Calculated properties

the reaction Rh(cod)(Cp)* + H* → Rh(cod)* + CpH* on Rh(211), cod: 1,5-cyclooctadiene / harmonic transition-state theory on optB88-vdW//rev-vdW-DF2 (remark: the same calculation in rev-vdW-DF2 missed its lab check on barriers; the saddle is only one stage's, and another may be higher; a lower path, on which other bonds change too, may exist; DFT didn't follow the whole path) / log10 of the forward rate constant in s⁻¹ at 200 °C, per site at unit coverages 3.4 / log10 of the forward rate constant in s⁻¹ at 300 °C, per site at unit coverages 5.1 / log10 of the forward rate constant in s⁻¹ at 400 °C, per site at unit coverages 6.3 / log10 of the backward rate constant in site⁻¹ s⁻¹ at 300 °C and unit coverages -6.8
the reaction Ir(EtCp)(CO)2* + O* → Ir(cyclo[C(CHCH3)CHCHCHCH])(CO)2* + OH* on Ir(111) / harmonic transition-state theory on RPBE//rev-vdW-DF2 / log10 of the forward rate constant in s⁻¹ at 200 °C, per site at unit coverages 2.5 / log10 of the forward rate constant in s⁻¹ at 300 °C, per site at unit coverages 4.4 / log10 of the forward rate constant in s⁻¹ at 400 °C, per site at unit coverages 5.8 / log10 of the backward rate constant in site⁻¹ s⁻¹ at 300 °C and unit coverages 2.7
the reaction Ru(dmpd)* + O* → Ru(CH3C(CH2)CHC(CH2)CH2)* + OH* on Ru(10-15), dmpd: 2,4-dimethylpentadienyl / harmonic transition-state theory on rev-vdW-DF2 (remark: this method missed its lab check on barriers) / log10 of the forward rate constant in s⁻¹ at 200 °C, per site at unit coverages -4.3 / log10 of the forward rate constant in s⁻¹ at 300 °C, per site at unit coverages -1.3 / log10 of the forward rate constant in s⁻¹ at 400 °C, per site at unit coverages 0.8 / log10 of the backward rate constant in site⁻¹ s⁻¹ at 300 °C and unit coverages 0.1
HCOOH* → HCOO* + H* on Cu(111) / harmonic transition-state theory on optB88-vdW//rev-vdW-DF2 (remark: the same calculation in rev-vdW-DF2 missed its lab check on barriers) / log10(k1/s⁻¹), forward step, T = 200 °C 8.0 / log10(k1/s⁻¹), forward step, T = 300 °C 8.9 / log10(k1/s⁻¹), forward step, T = 400 °C 9.5 / log10 of the backward rate constant in site⁻¹ s⁻¹ at 300 °C and unit coverages 5.5 / log₁₀ of the surface reaction probability per collision from the gas phase at 300 °C -3.3